orthorhombic CaYSn2 intermetallic (Pmc2_1, no. 26) by r2SCAN -> absorption cross section per particle volume (C_abs/V) for a small sphere immersed in water, 400 to 700 nm 13 μm²/μm³, absorption cross section per particle volume (C_abs/V) for a small sphere immersed in water, 700 to 1350 nm 7.5 μm²/μm³